Calculated properties

| crystal | space group | case | functional | remark | result | expt. |
|---|---|---|---|---|---|---|
| Hf<sub>2</sub>ZrS<sub>2</sub>Se<sub>4</sub> | Cm, #8 | 2D sheet, 1-layer slab | HSE06 | - | EA 4.81 eV | - |
| pyrochlore Lu<sub>2</sub>Zr<sub>2</sub>O<sub>7</sub> | - | - | SevenNet-l3i5 (machine-learned potential) | - | atomic volume 13.0 Å^3/atom | - |
| W<sub>3</sub>Mo<sub>2</sub> | C2/m, #12 | - | PBE | - | mean density of states in a window of roughly ±0.2 eV centred on E<sub>F</sub> 0.515 states/eV per atom | - |
| Co3Al2GeO8 | Imm2 | - | PBEsol | - | unit-cell parameter a 5.565 Å; lattice parameter b 5.800 Å; unit-cell parameter c 8.306 Å | - |
| Cd<sub>3</sub>S<sub>2</sub>Se(010) surface | Imm2, #44 | 18.8 Å thin film | TPSS | - | ionisation energy 5.78 eV | - |
| 2H-gallium antimonide(10-10) surface | - | 3.7 Å thin film | LDA | - | EA 3.82 eV | GaSb (F-43m): electron affinity = 4.06 eV (approximate value) |
| breithauptite (nickel antimonide) | P6<sub>3</sub>/mmc, #194 | (10-10)-oriented surface, 13.7 Å thin film | PBEsol | - | mean density of states in a window of roughly ±0.2 eV centred on E<sub>F</sub> 0.643 states/eV per atom | - |
| Mg3Lu | Pm-3m | (111) surface, 5.2 Å film | PBE | - | calculated electronic band gap 0.00 eV | - |
| GaAl(010) surface | Cm, #8 | 8.9 Å thin film | PBEsol | - | calculated electronic band gap 0.00 eV | - |
| Ga<sub>2</sub>AlN<sub>3</sub> | P3m1, #156 | point defect C<sub>N</sub> (site 1 of 6), doped with 5.56% carbon | LDA | doubtful | net magnetic moment of the simulation cell (spin only) 0.000 Bohr magnetons; maximum spin magnetic moment on a single atom 0.000 Bohr magnetons | - |
| FeB-type manganese monoboride(001) surface | Pnma, #62 | 6.2 Å thin film | PBE | - | mean density of states in a window of roughly ±0.2 eV centred on E<sub>F</sub> 0.720 states/eV per atom; degree of spin polarisation around E<sub>F</sub> 23.64 %; maximum spin magnetic moment on a single atom 2.420 Bohr magnetons | - |
| Fe3GaO6 | R3 | Pb substituting for Ga, 1 in 4 | LDA | - | net magnetic moment of the simulation cell (spin only) 19 Bohr magnetons; maximum spin magnetic moment on a single atom 3.925 Bohr magnetons | - |
| TaSnSe<sub>4</sub> | P2/m, #10 | point defect Bi<sub>Sn</sub>, 1 in every 4 substituted | PBE+D3(BJ) | - | unit-cell parameter a 5.882 Å; lattice parameter b 3.659 Å; unit-cell parameter c 6.817 Å; avg. dopant–NN distance (6 neighbors) 2.862 Å; ΔV<sub>atom</sub>/V<sub>atom</sub> 1.140 % | - |
| Ge<sub>3</sub>STe<sub>2</sub> | Cm, #8 | neutral point defect S<sub>Ge</sub> (site 3 of 3), 24-site supercell, all Δμ = 0 relative to the elemental phases | PBEsol | - | formation energy 1.22 eV | - |
| Na<sub>2</sub>LiGaAs<sub>2</sub>(110) surface | Cmce, #64 | 13.9 Å thin film | HSE06@PBE | - | calculated smallest valence-to-conduction band gap at the same k-point 1.350 eV | - |
| diamond (carbon) | - | (110)-oriented surface, H-capped slab of thickness 3.8 Å | r2SCAN+rVV10 | - | ionisation energy 3.96 eV | - |
| BeCo<sub>2</sub>O<sub>3</sub> | Imm2, #44 | neutral point defect V<sub>Co</sub>, 30-atom host supercell | PBE | - | mean radial shift ⟨Δr⟩ of the defect's first neighbours (negative if inward) 0.109 Å; max. displacement of host atoms 0.166 Å | - |
| TaRuSb | F-43m | neutral Ta interstitial, 24-atom cell | RPBE | doubtful: the moment doesn't fit the electron count, so bands are partly filled on this k-mesh | net magnetic moment of the simulation cell (spin only) 1.223 Bohr magnetons; maximum spin magnetic moment on a single atom 0.387 Bohr magnetons | - |
| iron antimonate | Cmmm, #65 | neutral point defect V<sub>Sb</sub>, 24-atom host supercell | PBEsol | - | mean radial shift ⟨Δr⟩ of the defect's first neighbours (negative if inward) 0.210 Å; max. displacement of host atoms 0.249 Å | - |
| lead selenide | Cmcm, #63 | 2D sheet, 2 ML | HSE06@PBE | - | EA 3.22 eV | PbSe (Fm-3m): electron affinity = 4.2 eV |
| W<sub>3</sub>MoSi<sub>8</sub> | Cmmm, #65 | - | PBE | - | unit-cell parameter a 4.565 Å; lattice parameter b 7.877 Å; unit-cell parameter c 9.135 Å; calculated density 8.818 g/cm3; mean NN distance 2.612 Å; shortest nearest-neighbor distance 2.604 Å | - |
| Zn<sub>3</sub>CoBr<sub>8</sub> | - | 2D sheet | PBEsol | - | formation enthalpy -0.82 eV/atom | - |
| Tl<sub>2</sub>NiSnTe<sub>4</sub>(100) surface | I-42m, #121 | 12.5 Å thin film | PBEsol | doubtful | degree of spin polarisation around E<sub>F</sub> -18.13 % | - |
| Pb<sub>3</sub>S<sub>2</sub>Se | Immm, #71 | - | PBEsol | - | θ<sub>D</sub> from the mean sound velocity 221.0 K | - |